Simulation summary

According to r2SCAN meta-GGA, LiErF4 (I4_1/a, #88) has an electron effective mass for density of states calculations of 0.59 mₑ, a CB effective density of states at room temperature of 1.1e+19 per cm³, an energy distance from the lowest conduction band to the next of 0.53 eV, a hole eff. mass of 9.6 mₑ, a valence band DOS mass of 21 mₑ and a N_V (300 K) of 2.5e+21 per cm³.
At the r²SCAN+rVV10 level, La5Ga2Bi2 (Cmce, #64) shows a total m_s (with SOC) of 1.09 μB per formula unit.
At the r2SCAN meta-GGA level, K3Ti2TaO8 (P-3m1, #164) shows a volume per atom of 15.5 Å³/atom.
At the r2SCAN meta-GGA level, ScCo2NiC (P4/mmm, #123) shows a number of electrons in occupied 3d states per Sc atom of 1.9, a normalized first moment of the occupied Sc 3d projected density of states about E_F of -2.70 eV, a number of electrons in occupied 3d states per Co atom of 7.7, a normalized first moment of the occupied Co 3d projected density of states about E_F of -2.63 eV, a number of electrons in occupied 3d states per Ni atom of 8.7 and a normalized first moment of the occupied Ni 3d projected density of states about E_F of -2.63 eV.
At the r²SCAN+rVV10 level, Nd2USe5 (Pnma) shows an effective hole mass parallel to b of 0.71 mₑ and a hole effective mass along the c axis of 4.6 mₑ.
According to r²SCAN+rVV10, Ba2Al2S5 (C2/c, #15) has a bulk modulus divided by modulus of rigidity of 2.11, a longitudinal acoustic velocity of 4.28 km/s, a transverse elastic wave velocity v_t of 2.31 km/s, an average acoustic velocity of 2.57 km/s, a T_D of 260 K and a minimum lattice thermal conductivity of 0.57 W m-1 K-1.
According to r2SCAN meta-GGA, YMg3Ag (P21/m) has an electric field gradient V_zz at Y of -3.12 ×10²¹ V/m², an Y quadrupolar asymmetry parameter η_Q of 0.83, an electric field gradient V_zz at Ag of -4.59 ×10²¹ V/m² and an Ag quadrupolar asymmetry parameter η_Q of 0.44.
At the r2SCAN meta-GGA level, HfZr2Fe (C2/m, #12) shows a Drude plasma frequency of 2.22 eV, a Fermi-surface rms average of v_F of 2.12 ×10⁵ m/s, a ρλ of 22.8 ×10⁻¹⁶ Ω m², a lowest Drude plasma frequency of 1.36 eV, a maximum plasma energy ħω_p of 3.23 eV and a ρλ product along the best axis of 11.6 ×10⁻¹⁶ Ω m².
At the HSE06 hybrid DFT level, SrNi2S3 (P41212) shows a calculated smallest direct gap of 2.38 eV and a calculated E_g^SOC of 2.14 eV.
According to r2SCAN meta-GGA, CoAuSe2 (P6_3/mmc, #194) has a ρ × λ (worst axis) of 574 ×10⁻¹⁶ Ω m².
According to r2SCAN meta-GGA, ZrPt6Zn5 (Cmmm, #65) has a calculated E_g^SOC of 0.00 eV.
At the r2SCAN meta-GGA level, Ag6AuSn (Pmm2) shows a number of electrons in occupied 4d states per Ag atom of 9.9, a normalized first moment of the occupied Ag 4d projected density of states about E_F of -4.95 eV, a number of electrons in occupied 5d states per Au atom of 9.8, a normalized first moment of the occupied Au 5d projected density of states about E_F of -4.29 eV, a number of electrons in occupied 5s states per Sn atom of 1.6 and a normalized first moment of the occupied Sn 5s projected density of states about E_F of -7.62 eV.
At the r2SCAN meta-GGA level, Sc4RuAg3 (P4/mmm, #123) shows an elastic stiffness C11 of 158 GPa, an elastic stiffness C12 of 70.3 GPa, an elastic stiffness C13 of 81.7 GPa, an elastic stiffness C33 of 121 GPa, an elastic stiffness C44 of 44.8 GPa and an elastic stiffness C66 of 40.1 GPa.
According to r2SCAN meta-GGA, Na3Ca2NpS6 (C2/m, #12) has a site-projected magnetic moment of Np of 2.38 μB.
According to r²SCAN+rVV10, NiMnSnTe3 (Cmcm, #63) has a saturation magnetic polarisation J_s of 0.30 T and a DOS spin polarization at E_F of 35 %.
At the r2SCAN meta-GGA level, Ca3TcO6 (R-3, #148) shows a calculated smallest direct gap of 0.24 eV.